| Formula | Symmetry | Case | Method | Remark | Result |
|---|---|---|---|---|---|
| HfI4 adsorbed on Ir(111), with a quarter layer of O in fcc hollows (2×2) | - | coverage 0.98 per nm², intact | r²SCAN+rVV10 | partly dissociated, with a bond stretched by over 18%; at best metastable, as a reacted form is lower in r2SCAN+rVV10; a bond of the surface opens | shortest bond from adsorbate I to surface Ir 2.72 Å; shortest bond from adsorbate Hf to surface Ir 2.72 Å; shortest bond from adsorbate Hf to surface O 1.86 Å; largest-magnitude change in Hf-I bond length on adsorption (signed) 0.617 Å |
| decomposition of surface-bound SiH3SiH2SiH2 to SiH3SiH2* and SiH2* on Ru/Si-terminated CsCl-type RuSi (110) | - | - | harmonic transition-state theory on optB88-vdW//rev-vdW-DF2 | the same calculation in rev-vdW-DF2 missed its lab check on barriers; an adsorbate has partly split; the barrier may be too low, as DFT didn't follow the whole path | log₁₀ of the forward rate constant kf (s⁻¹) at 200 °C 5.1; log₁₀ of the forward rate constant kf (s⁻¹) at 300 °C 6.5; log₁₀ of the forward rate constant kf (s⁻¹) at 400 °C 7.5 |
| diamond cubic silicon | - | H in an interstitial position next to a substitutional Au impurity, charge +1, spin 1/2, about C1 symmetry, nucleus: Au with 1 H at 1.73 Å and 4 Si at 2.36 to 2.60 Å, part of the defect, 2.49 Å from the atom with the most spin | hybrid DFT (HSE06) | - | N↑ − N↓ in the atom's Voronoi cell 0.151 electrons; s-projected spin magnetization within the atom's PAW sphere -0.002 electrons; Np↑ − Np↓ in the atom's PAW sphere 0.078 electrons; atomic d spin population ρd (PAW sphere) 0.029 electrons |
| alpha-Al2O3 | R-3c | interstitial Cu, charge +1 | HSE06 (partly with r²SCAN force constants) + T-matrix | not checked against measurements; the defect's scattering is probably a little low; a weak resonance can come from the cell's size | phonon-scattering resonance frequency f_res 2.3 THz |
| amorphous indium gallium zinc oxide with an atomic ratio of In:Ga:Zn = 2:2:1 | - | O atom (bonded to 3 In and 1 Ga at 1.99 to 2.58 Å), defect-free, quenched sample 5 | r²SCAN with semicore states | such values missed their lab check; a learned potential made the glass | nuclear quadrupole coupling constant C_Q of ¹⁷O 3.29 MHz |
| electron-impact cracking of BHBr2 gas to BHBr⁺ + Br + 2e⁻ | - | - | B2GP-PLYP-D3(BJ)//ωB97X-D3(BJ) | not checked against measurements | thermodynamic threshold (T = 0 K) 11.76 eV |
| monoclinic hafnium oxide | - | Se-for-O substitution, on the 4e site with 3 Hf + 1 O neighbours at a mean 2.19 Å | G0W0 from r²SCAN + r²SCAN relaxation energies | an unsure finite-size correction; the host's gap may be too narrow; not converged with the cell's size; not checked against measurements | charge-state transition level (6+/4+) referenced to the VBM 0.62 eV; charge-state transition level (4+/2+) referenced to the VBM 1.61 eV |
| bare, unpassivated NiSi(010) (space group No. 62, Pnma setting, b shortest) | - | surface Ni atom (bonded to 4 Si, and to N of the adsorbate; level with the adsorbate-free surface's top heavy atom) beside adsorbed atomic N, coverage 0.89 per nm² | RPBE ΔSCF on r²SCAN+rVV10 geometries | its lab check passed, but had no case like this; the thin slab distorts; the surface is metastable, as it has a lower form | ΔEB(Ni 2p3/2) relative to the substrate line -0.97 eV |